Q: What does MVS give for the (11-20) face of magnesium platinum silicide (Mg₄PtSi₂) (space group No. 166) (11.0 Å film)?
A: The DOS within ~0.2 eV of EF is 0.398 states/eV per atom.

Task: estimate the r²SCAN+rVV10 result for the (110) surface of V2MoCr (space group Fm-3m) (8.4 Å film).
Answer: DOS within ~0.2 eV of EF 1.024 states/eV per atom

Q: What does DFT-PBEsol give for gold tin antimonide (AuSnSb₂) (space group No. 122)?
A: The DOS within ~0.2 eV of EF is 0.493 states/eV per atom.

Task: estimate the DFT-HSE06 result for the (10-10) face of magnesium zinc aluminum germanide (Mg₃ZnAl₃Ge₂) (space group No. 189) (5.8 Å film).
Answer: DOS within ~0.2 eV of EF 0.467 states/eV per atom

Task: estimate the DFT-PBEsol result for the (010) face of Ta₅Cr intermetallic (space group No. 65) (13.6 Å film).
Answer: DOS within ~0.2 eV of EF 1.255 states/eV per atom

Q: What does HSE12s give for Ni₅Cu intermetallic (space group No. 123) (remark: doubtful: the cells may be in different spin or electronic states, so their differences needn't come from the stated change)?
A: The DOS within ~0.2 eV of EF is 0.298 states/eV per atom, the electron spin polarization in an energy window around EF is -32.88 % and the maximum local spin moment is 1.199 μ_B.

Task: estimate the DFT-HSE06 result for a slab cut parallel to the (110) plane of Au₂Al intermetallic (about 10 Å thick, with Cu for the outermost Au).
Answer: DOS within ~0.2 eV of EF 0.208 states/eV per atom

Task: estimate the PBEsol+SOC result for the (001) surface of NpS2 (space group P4/nmm) (14.9 Å film).
Answer: DOS within ~0.2 eV of EF 1.796 states/eV per atom, maximum local spin moment 3.157 μ_B and maximum magnitude of the site-projected orbital moment 2.630 μ_B

Task: estimate the r²SCAN+D3(BJ)-ATM result for lithium tin sulfide (LiSnS₂) (space group No. 166).
Answer: DOS within ~0.2 eV of EF 0.340 states/eV per atom and average Fermi velocity 5.074 10⁵ m/s

Q: What does DFT-HSE06 give for the (101) surface of RhNi2Al3 (space group P4/mmm) (13.8 Å film)?
A: The DOS within ~0.2 eV of EF is 0.314 states/eV per atom.

Q: What does r²SCAN+SOC give for the SnSi₃C(010) surface (space group No. 44) (3.8 Å film)?
A: The DOS within ~0.2 eV of EF is 0.197 states/eV per atom.

Task: estimate the EV93 result for the (010) face of V₃Mo intermetallic (space group No. 63) (16.8 Å film).
Answer: DOS within ~0.2 eV of EF 1.369 states/eV per atom

Task: estimate the DFT-PBEsol result for VCo₅ intermetallic (space group No. 65) (remark: doubtful).
Answer: DOS within ~0.2 eV of EF 1.153 states/eV per atom, electron spin polarization in an energy window around EF -43.15 % and maximum local spin moment 1.319 μ_B

Task: estimate the r²SCAN+SOC result for the (11-20) surface of HfZrC (space group P3m1) (8.2 Å film).
Answer: DOS within ~0.2 eV of EF 0.813 states/eV per atom

Q: What does vdW-DF2 give for the (10-10) surface of SrAu6Si (space group R-3m) (3.9 Å film)?
A: The DOS within ~0.2 eV of EF is 0.258 states/eV per atom.

Q: What does DFT-r2SCAN give for the (11-20) face of MgSc₂Hf intermetallic (space group No. 166) (11.1 Å film)?
A: The DOS within ~0.2 eV of EF is 1.221 states/eV per atom.

Task: estimate the DFT-HSE06 result for a slab cut parallel to the (10-10) plane of PrCd₂ intermetallic (about 9 Å thick).
Answer: DOS within ~0.2 eV of EF 0.531 states/eV per atom, electron spin polarization in an energy window around EF 8.96 % and maximum local spin moment 2.390 μ_B

Task: estimate the DFT-r2SCAN result for the (10-10) face of platinum silicide (Pt₂Si₃) (space group No. 194) (13.5 Å film).
Answer: DOS within ~0.2 eV of EF 0.387 states/eV per atom

Q: What does rev-vdW-DF2 give for the (010) surface of Ir5Pt (space group Cmmm) (11.6 Å film) (remark: doubtful)?
A: The DOS within ~0.2 eV of EF is 1.254 states/eV per atom.

Task: estimate the DFT-PBEsol result for the (100) face of calcium copper platinum germanide (CaCuPtGe₂) (space group No. 119) (6.3 Å film) (remark: doubtful).
Answer: DOS within ~0.2 eV of EF 0.628 states/eV per atom

Q: What does AM05 give for the (11-20) face of LaRuCo₂ intermetallic (space group No. 160) (6.2 Å film)?
A: The DOS within ~0.2 eV of EF is 1.493 states/eV per atom, the electron spin polarization in an energy window around EF is -44.51 % and the maximum local spin moment is 1.554 μ_B.

Task: estimate the DFT-r2SCAN result for the (10-10) face of YCu₃Ga₂ intermetallic (space group No. 194) (10.6 Å film).
Answer: DOS within ~0.2 eV of EF 0.417 states/eV per atom

Q: What does DFT-r2SCAN give for the (001) face of lanthanum platinum germanide (La₃Pt₄Ge₂) (space group No. 12) (16.5 Å film)?
A: The DOS within ~0.2 eV of EF is 0.559 states/eV per atom.

Task: estimate the DFT-PBEsol result for the (10-10) face of tantalum tungsten germanide (TaWGe) (space group No. 189) (12.2 Å film).
Answer: DOS within ~0.2 eV of EF 0.548 states/eV per atom